Simulation summary

r²SCAN predicts that Mg substituting for Ag in Ba2AgZn4Ge3 in P-4m2 (1 in 4) has a density of electronic states g(E) within roughly 0.4 eV on either side of the Fermi level of 0.313 states/eV per atom.